Simulation summary

Y2Se3S (P1) by HSE06 -> shear modulus (Hill average) 26.63 GPa, Young's modulus (Hill average) 70.39 GPa, energy of mixing from YS2 and YSe2 in the C2/m structure 19.39 meV/atom, Poisson's ratio (Hill average) 0.322, longitudinal speed of sound in a polycrystal 4.572 km/s, transverse speed of sound in a polycrystal 2.345 km/s
TaNbNi (Fddd) by HSE06 -> computed band gap 0.00 eV
Nb2Si(1 0 1) surface (I4/mcm), 5.9 Å film by LDA -> density of states within about 0.2 eV of the Fermi level 0.908 states/eV per atom
ZrCuAl (P-6m2), (11-20) surface, 8.4 Å film by PBEsol -> density of states within about 0.4 eV of the Fermi level 0.863 states/eV per atom
Ti6Al2P (P-62m), neutral point defect P_Al, 54-atom cell by HISS -> density of states within about 0.4 eV of the Fermi level 0.481 states/eV per atom
Na6Ca3Ge3SeBr17 (P1) by r²SCAN0 -> computed widest gap near the Fermi level 2.889 eV, computed gap between filled and empty levels 2.074 eV, largest spin moment on one atom 0.265 μB
TiNiCu2 (P4/nmm), (001) surface, 10.4 Å film by LDA (remark: doubtful: it includes the strain energy of another functional's geometry) -> surface energy 2.49 J/m²
H2CoO2 (P-3m1) by r²SCAN+rVV10+SOC -> net moment 0.60 μB per atom